Computed values

PtNO₂F₆ in Cmmm, at 6 GPa / rev-vdW-DF2 / volume per atom: 11.1 Å³ per atom
LaAuSeSO8 in P3m1 / DFT (PBEsol) / volume per atom: 15.8 Å³ per atom